{"compound": "cubic KNbSe3", "space_group": "#221", "method": "HSE12", "theoretical band gap [eV]": 0.00}
{"compound": "Hf3Mo2C2N3", "space_group": "R3m", "system": "on the lattice of Hf3Cr2C2N3", "method": "DFT-HSE06", "theoretical band gap [eV]": 0.00}
{"compound": "tetragonal Sn4PbSe5", "space_group": "#87", "system": "-1.2% uniaxial deformation along [100]", "method": "DFT-HSE06", "theoretical band gap [eV]": 0.00}
{"compound": "trigonal Hf2Pt2S3Se5", "space_group": "#156", "system": "at a pressure of 2 GPa", "method": "rev-vdW-DF2", "theoretical band gap [eV]": 0.00}